Formula & Space group & Case & Method & Result & lab value \\
\hline
Ta$_{7}$Mo$_{5}$ & P4/mmm, No. 123 & - & DFT-r2SCAN & resistivity at 300 K of a square wire 8 nm wide in r2SCAN 17.6 μΩ cm & - \\
AgMg$_{2}$GaS$_{4}$ & Pmn2$_{1}$, No. 31 & - & r²SCAN+rVV10 & shear modulus 20 GPa; Young's modulus 54 GPa & - \\
AcAs & Fm$\bar{3}$m, No. 225 & - & DFT-r2SCAN & density 7.50 g/cm³; energy above competing phases -452 meV/atom; cohesive energy 4.98 eV/atom & - \\
Hf$_{2}$ZnC & Cmcm, No. 63 & (001) facet & DFT-r2SCAN & work function 3.95 eV & - \\
CaAl$_{2}$O$_{4}$ & P2$_{1}$, No. 4 & - & r²SCANh, of the electrons alone, at long wavelengths & birefringence 0.014; refractive index 1.643 & CaAl2O4 (P21/c): size of the birefringence = 0.02 (single crystal, at 589 nm), refractive index = 1.643 (at 589 nm) \\
Cs$_{2}$Rb$_{2}$O & Pbam, No. 55 & (121) facet & r²SCAN+rVV10 & surface energy 0.12 J/m² & - \\
PtSnTe & Pca21 & (010) surface & DFT-r2SCAN & surface energy 0.51 J/m² & - \\
Bi$_{4}$As$_{2}$S$_{3}$ & P$\bar{3}$m1, No. 164 & - & r²SCAN+rVV10 & shear modulus 28 GPa; Young's modulus 70 GPa & - \\
Ga$_{4}$GeAs$_{2}$Te & I$\bar{4}$2m, No. 121 & - & DFT-HSE06 & calculated least direct gap 1.01 eV & - \\
Ba4Nb2O9 & P-6 & - & DFT-r2SCAN & bulk modulus 81 GPa & - \\
Ba$_{2}$WO$_{5}$ & Pnma, No. 62 & - & AMSET without the carriers' screening of phonons (r²SCAN's bands fitted to HSE06's, with spin-orbit coupling) & share of polar phonons in the pure crystal's scattering of electrons at 900 K 99 %; ratio of the best axis's peak power factor with electrons at 900 K by AMSET to the worst axis's at that doping 147.0; peak power factor with electrons at 900 K by AMSET along the best axis 5.2 μW/(cm K²); conductivity with 10¹⁹ electrons per cm³ at 900 K by AMSET 1 S/cm; mobility with 10¹⁹ electrons per cm³ at 900 K by AMSET 1 cm²/(V s) & - \\
CuGa$_{2}$AsS$_{2}$ & I$\bar{4}$m2, No. 119 & - & DFT-r2SCAN & electronic permittivity by r2SCAN 9.42 & - \\